the reaction Ru(tmm)* → Ru(CH2C(CH)CH2)* + H* on Ru(10-11), tmm: trimethylenemethane / harmonic transition-state theory on r2SCAN+rVV10//rev-vdW-DF2 (remark: the same calculation in rev-vdW-DF2 missed its lab check on barriers) / log10(k_f/s⁻¹) at 200 °C 9.7 / log10(k_f/s⁻¹) at 300 °C 10.3 / log10(k_f/s⁻¹) at 400 °C 10.7 / log10 of the reverse rate constant in s⁻¹ at 300 °C, per site at unit coverages 6.7
the reaction acac* + HCOOH* → Hacac* + HCOO* on Mo(111), Hacac: acetylacetone (enol), acac: acetylacetonate / harmonic transition-state theory on optB88-vdW//rev-vdW-DF2 (remark: the same calculation in rev-vdW-DF2 missed its lab check on barriers) / log10 k_fwd (s⁻¹ per site, unit coverages) at 200 °C 5.3 / log10 k_fwd (s⁻¹ per site, unit coverages) at 300 °C 6.6 / log10 k_fwd (s⁻¹ per site, unit coverages) at 400 °C 7.4 / log10 of the reverse rate constant in s⁻¹ at 300 °C, per site at unit coverages 6.9
the reaction CCHCHCO* → CHCHC* + CO* on Rh(111) / harmonic transition-state theory on r2SCAN+rVV10//rev-vdW-DF2 (remark: the same calculation in rev-vdW-DF2 missed its lab check on barriers; the slab's lower magnetic state isn't used) / log10(k_f/s⁻¹) at 200 °C 4.3 / log10(k_f/s⁻¹) at 300 °C 6.0 / log10(k_f/s⁻¹) at 400 °C 7.2 / log10 of the reverse rate constant in s⁻¹ at 300 °C, per site at unit coverages 0.6
reaction cyclo[C(CH2CH3)(Si)CHCHCHCH]* → (EtCp)* + Si* on Si-terminated NiSi2(111) / harmonic transition-state theory on optB88-vdW//rev-vdW-DF2 (remark: the same calculation in rev-vdW-DF2 missed its lab check on barriers) / log10(k_f/s⁻¹) at 200 °C 5.0 / log10(k_f/s⁻¹) at 300 °C 6.5 / log10(k_f/s⁻¹) at 400 °C 7.7 / log10 of the reverse rate constant in s⁻¹ at 300 °C, per site at unit coverages 1.9
the reaction Ir(cod)(Cp)* → Ir(Cp)* + cod* on Ir(211), cod: 1,5-cyclooctadiene / harmonic transition-state theory on RPBE//rev-vdW-DF2 (remark: a lower path, on which other bonds change too, may exist; only an estimate, as no saddle converged) / log10(k_f/s⁻¹) at 200 °C -20.1 / log10(k_f/s⁻¹) at 300 °C -14.0 / log10(k_f/s⁻¹) at 400 °C -9.6 / log10 of the reverse rate constant in s⁻¹ at 300 °C, per site at unit coverages -41.5 / log10 of the reactive uptake coefficient per gas-surface collision at T = 300 °C -33.3
N(CH3)3_ads → CH3N(CH2)CH3_ads + H_ads on aluminum-terminated Al3Ta(110) / harmonic transition-state theory on r2SCAN+rVV10//rev-vdW-DF2 (remark: the same calculation in rev-vdW-DF2 missed its lab check on barriers) / log10(k_f/s⁻¹) at 200 °C -2.3 / log10(k_f/s⁻¹) at 300 °C 0.3 / log10(k_f/s⁻¹) at 400 °C 2.2 / log10 of the reactive uptake coefficient per gas-surface collision at T = 300 °C -6.8
Ti(NH3)Cl3(ads) → Ti(NH2)Cl3(ads) + H(ads) on TiN(100) with mixed N/Ti termination / harmonic transition-state theory on RPBE//rev-vdW-DF2 / log10(k_f/s⁻¹) at 200 °C 6.9 / log10(k_f/s⁻¹) at 300 °C 7.8 / log10(k_f/s⁻¹) at 400 °C 8.4 / log10 of the reverse rate constant in s⁻¹ at 300 °C, per site at unit coverages 2.4
elementary step SiF2I2* → SiFI2* + F* over the silicon-terminated (021) facet of C49-phase TiSi2 (axis convention a < c < b) / harmonic transition-state theory on r2SCAN+rVV10//rev-vdW-DF2 (remark: the same calculation in rev-vdW-DF2 missed its lab check on barriers; the path may rise further; only an estimate, as no saddle converged) / log10(k_f/s⁻¹) at 200 °C 5.5 / log10(k_f/s⁻¹) at 300 °C 6.7 / log10(k_f/s⁻¹) at 400 °C 7.6 / log10 of the reverse rate constant in s⁻¹ at 300 °C, per site at unit coverages 0.4 / log10 of the reactive uptake coefficient per gas-surface collision at T = 300 °C -6.8
SiClI2(ads) → SiClI(ads) + I(ads) on CoSi(100) with mixed Co/Si termination / harmonic transition-state theory on rev-vdW-DF2 (remark: this method missed its lab check on barriers) / log10(k_f/s⁻¹) at 200 °C 10.4 / log10(k_f/s⁻¹) at 300 °C 10.8 / log10(k_f/s⁻¹) at 400 °C 11.0 / log10 of the reverse rate constant in s⁻¹ at 300 °C, per site at unit coverages 10.0
the reaction CH3C(CH2)NC(CH3)NC(CH2)CH3* → CH3C(CH2)NC(CH3)NCCH3* + CH2* on Ni-terminated δ-Ni2Si(100) (axes b < a < c) / harmonic transition-state theory on r2SCAN+rVV10//rev-vdW-DF2 (remark: the same calculation in rev-vdW-DF2 missed its lab check on barriers) / log10(k_f/s⁻¹) at 200 °C -3.3 / log10(k_f/s⁻¹) at 300 °C -0.3 / log10(k_f/s⁻¹) at 400 °C 1.8 / log10 of the reverse rate constant in s⁻¹ at 300 °C, per site at unit coverages 8.7
reaction Cu(iPr-amd)* → Cu* + iPr-amd* on Al-terminated θ-CuAl2(001) precovered with 21.9 Cu per nm², 1.83 nm² cell, iPr-amd: N,N'-diisopropylacetamidinate / harmonic transition-state theory on rev-vdW-DF2 (remark: this method missed its lab check on clean surfaces' barriers; the surface itself rearranges; the layer rearranges into a lower form than its reference; the saddle has no imaginary mode on a rigid slab; counts from the reactant's rearranged layer; the layer is metastable; may be too fast, as any rise to the separated fragments isn't counted) / log10(k_f/s⁻¹) at 200 °C 10.3 / log10(k_f/s⁻¹) at 300 °C 10.6 / log10(k_f/s⁻¹) at 400 °C 10.9
reaction OH* → H* + O* on Mo/N-terminated β-Mo2N(001) / harmonic transition-state theory on r2SCAN+rVV10//rev-vdW-DF2 (remark: the same calculation in rev-vdW-DF2 missed its lab check on barriers) / log10(k_f/s⁻¹) at 200 °C 5.7 / log10(k_f/s⁻¹) at 300 °C 7.0 / log10(k_f/s⁻¹) at 400 °C 7.9 / log10 of the reverse rate constant in s⁻¹ at 300 °C, per site at unit coverages 2.9